Computed values

crystal & space group & system & measured & functional & remark & result \\
\hline
ZrCoPt$_2$ & I4/mmm, no. 139 & - & - & PBEsol & - & stiffness matrix element C12 199.8 GPa; stiffness matrix element C13 164.3 GPa; stiffness matrix element C33 365.2 GPa; stiffness matrix element C44 118.8 GPa; maximum local spin moment 1.397 μB; Poisson's ratio (Hill) 0.301 \\
Nb$_2$In$_5$ (100) surface & P4/mbm, no. 127 & 5.0 Å thin film & - & rev-vdW-DF2 & - & electron work function 4.54 eV \\
Ba2Cu3BiO6 & P4/mmm & (101) surface, 7.3 Å film & - & HSE06 & - & DOS near E$_F$ (about ±0.2 eV) 0.333 states/eV per atom \\
ZnSiAs$_2$ (zinc silicon diarsenide) & Ama2, no. 40 & - & - & SevenNet-l3i5 (machine-learned potential) & - & volume per atom 22.5 Å³ per atom \\
SrNi$_4$P$_2$ (100) surface & Cmmm, no. 65 & 9.7 Å thin film & - & r2SCAN & - & specific surface energy 1.45 J m⁻² \\
Zr$_2$N$_2$Te & P$\bar{3}$m1, no. 164 & Ta replacing Zr, substitution level 1/12 & - & r2SCAN & - & substitution energy 1.97 eV \\
Y$_4$AuAg$_3$ & P4/mmm, no. 123 & neutral antisite Y on the Au sublattice, 32-site supercell, all Δμ = 0 relative to the elemental phases & - & PBEsol & - & E$_{form}$ 3.02 eV \\
Pd$_2$Au$_4$In$_3$ (001) surface & C2/c, no. 15 & 5.1 Å thin film & - & PBEsol & - & theoretical band gap 0.00 eV \\
FePtPdCu & I$\bar{4}$m2, no. 119 & Ag replacing Pd, substitution level 1/8 & - & r2SCAN & - & DOS near E$_F$ (about ±0.4 eV) 0.417 states/eV per atom; spin polarization near the Fermi level -42.35 %; M$_{tot}$ per cell 31.56 μB; maximum local spin moment 3.462 μB \\
LaY$_3$Hf$_2$Zr$_2$O$_{14}$ & C2/m, no. 12 & - & - & LAK & - & theoretical band gap 4.02 eV \\
CdZnSi$_2$As$_4$ & I$\bar{4}$, no. 82 & - & - & PET-MAD-S 1.6+D3(BJ) (machine-learned potential) & - & stiffness matrix element C44 51.92 GPa; Poisson's ratio (Hill) 0.263; polycrystalline longitudinal sound velocity 4.964 km/s; isotropic aggregate V$_S$ 2.816 km/s; θ$_D$ from elastic constants 331.0 K \\
TiNbWN$_3$ & P3m1, no. 156 & neutral antisite Ti on the W sublattice, 24-site supercell, all Δμ = 0 relative to the elemental phases & - & PBEsol & - & E$_{form}$ -2.85 eV \\
CaMgY$_2$O$_8$ & Cm, no. 8 & - & - & MACE-MPA-0 (machine-learned potential) & - & highest Gamma-point phonon wavenumber of the calculated cell 999.3 1/cm; mixing energy relative to CaYO$_4$ and MgYO$_4$ in the Cm structure -9.608 meV atom⁻¹ \\
CoNi$_5$Ge$_2$ & Pbam, no. 55 & Zn replacing Ge, substitution level 1/8 & - & LDA & - & DOS near E$_F$ (about ±0.4 eV) 1.003 states/eV per atom; spin polarization near the Fermi level -30.18 %; M$_{tot}$ per cell 6.284 μB; maximum local spin moment 0.870 μB \\
Mg$_4$CuIn (100) surface & C2/c, no. 15 & 7.6 Å thin film & - & GAM & doubtful: it includes the strain energy of another functional's geometry & specific surface energy 1.09 J m⁻² \\
LaInZnSe$_3$ & P2$_1$/m, no. 11 & - & - & r2SCAN & - & hole conductivity effective mass (directional harmonic mean) 0.478 m_e; Hill-averaged shear modulus G$_H$ 14.91 GPa; aggregate Young's modulus Y (VRH) 36.73 GPa; Poisson's ratio (Hill) 0.232; polycrystalline longitudinal sound velocity 2.916 km/s; isotropic aggregate V$_S$ 1.723 km/s \\
KAgCl$_3$ & C2/c, no. 15 & neutral missing Cl atom (2-fold site), 30-atom simulation cell & - & r2SCAN & - & maximum local spin moment 0.223 μB \\
TiNb2Mo4Al & R-3m & neutral Al-on-Mo antisite (14-fold site), 32-atom cell & - & LDA & - & DOS near E$_F$ (about ±0.4 eV) 0.988 states/eV per atom \\
ScTaO$_4$ (scandium orthotantalate) & I4$_1$/a, no. 88 & - & - & SevenNet-0 (machine-learned potential) & - & ΔH$_f$ -3.16 eV atom⁻¹ \\
Cd4Zn4SeO7 & Cm & close pair & - & PBEsol & - & pair interaction energy (negative = attractive) -0.695 eV \\
CaMg$_5$Se$_6$ (010) surface & C2/m, no. 12 & 5.9 Å thin film & - & PBEsol & - & specific surface energy 1.00 J m⁻² \\
MoNi$_2$Si$_3$ & R3m, no. 160 & Re replacing Mo, substitution level 1/4 & - & PBEsol & - & substitution energy 0.65 eV \\
corundum-type dititanium trioxide & - & Hf replacing Ti, substitution level 1/16 & - & r2SCAN & doubtful & substitution energy 0.04 eV \\
Sr$_6$N$_2$BiSb & Fm$\bar{3}$m, no. 225 & neutral missing Sr atom, 30-atom simulation cell & - & r2SCAN & - & mean outward displacement of first-shell atoms from the defect site 0.267 Å; maximum host-atom displacement 0.267 Å \\
Zr$_8$Pt$_2$InGa$_5$ & I4/mmm, no. 139 & - & - & r2SCAN & - & mass density 8.687 g cm⁻³; lattice parameter a 4.314 Å; unit cell dimension c 32.52 Å; In–neighbour distance averaged over the 12 closest atoms 3.068 Å; Ga–neighbour distance averaged over the 12 closest atoms 2.994 Å \\
TiPt$_4$ & - & (001)-oriented film, thickness t ≈ 14 Å (ordered-cell indices), Ir substitution at the outermost Pt sites & - & OFR2 & - & DOS near E$_F$ (about ±0.2 eV) 0.840 states/eV per atom \\
Ca$_2$Ir$_4$ZnP$_3$ & P$\bar{4}$m2, no. 115 & - & - & r2SCAN & - & lattice parameter a 4.069 Å; unit cell dimension c 9.818 Å \\
Y$_2$FeC$_2$ & C2/m, no. 12 & neutral missing C atom (next to 1 Fe), 30-atom simulation cell & - & HSE06 & - & DOS near E$_F$ (about ±0.4 eV) 0.307 states/eV per atom; spin polarization near the Fermi level -20.00 %; M$_{tot}$ per cell 12.11 μB; maximum local spin moment 2.759 μB \\
Mo2GaC MAX phase & P63/mmc & (10-10) surface, 7.9 Å film & bulk Mo2GaC (MAX phase, P63/mmc): band gap 0 eV (a metal, no gap) & HSE06 & - & theoretical band gap 0.00 eV \\
c-diindium trioxide & - & - & band gap 2.8 eV (cubic, direct) & DSH & - & theoretical largest eigenvalue gap in the neighborhood of the Fermi level 3.650 eV; theoretical energy gap between occupied and unoccupied states 3.650 eV \\
Ca$_2$GeS$_4$ & P2$_1$, no. 4 & - & - & evGW@r2SCAN & - & theoretical largest eigenvalue gap in the neighborhood of the Fermi level 4.613 eV; theoretical energy gap between occupied and unoccupied states 4.613 eV \\
FeCo$_3$Pd$_2$ (10$\bar{1}$0) surface & P$\bar{3}$m1, no. 164 & 4.5 Å thin film & - & PBEsol & - & electron work function 4.84 eV \\